First-principles data

DFT (r2SCAN) predicts that orthorhombic La5NiGa2 (Pbam) has a reflectivity for light of wavelength 450 nm of 56 %, a reflectivity for light of wavelength 550 nm of 59 %, a reflectivity for light of wavelength 633 nm of 58 % and a reflectivity for light of wavelength 650 nm of 58 %.

DFT (r2SCAN) gives orthorhombic Ca4Cu3In (Pmm2) a reflectivity for light of wavelength 450 nm of 55 %, a reflectivity for light of wavelength 550 nm of 68 %, a reflectivity for light of wavelength 633 nm of 70 % and a reflectivity for light of wavelength 650 nm of 70 %.